DFT results

Q: What does PBEsol ΔSCF on r²SCAN geometries give for Ba_Hf–V_O in monoclinic HfO2 (P2_1/c, monoclinic) (charge 0, on the O site with 3 Hf at 2.04 to 2.14 Å, atom: Ba with 8 O at 2.38 to 3.24 Å, part of the defect) (remark: such values missed their lab check, which had only other elements)?
A: The Ba 3d core-level shift with respect to Ba_Hf in the -2 charge state is 1.76 eV.

Q: What does harmonic transition-state theory on optB88-vdW//rev-vdW-DF2 give for MoOF4* → MoOF3* + F* on Mo(110) with 10.7 × 10¹⁴ F atoms/cm² present beforehand (1.12 nm² of surface per periodic cell) (remark: the same calculation in rev-vdW-DF2 missed its lab check on clean surfaces' barriers; the layer rearranges into a higher form than its reference, and a lower one may exist; an adsorbed state may be short-lived; the layer has a lower arrangement that the search missed; may be too fast, as any rise to the separated fragments isn't counted)?
A: The base-10 logarithm of the forward reaction rate constant in s⁻¹ at 200 °C is 11.1, the base-10 logarithm of the forward reaction rate constant in s⁻¹ at 300 °C is 11.4 and the base-10 logarithm of the forward reaction rate constant in s⁻¹ at 400 °C is 11.6.